When Cd5HgTe6 (space group P3m1) is calculated with DFT-r2SCAN, the mean electron mass is 0.07 m_e.
When LiO4RbTe (space group I-4, No. 82) is calculated with r²SCAN+D3(BJ)-ATM, the mean electron mass is 0.68 m_e.
We ran r²SCAN+D3(BJ) on O9Sc4Sr3 (space group R3, No. 146) and found that its mean electron mass is 0.79 m_e.
We ran vdW-DF-cx on BiF6K2Rb (space group R3, No. 146) and found that its mean electron mass is 1.60 m_e.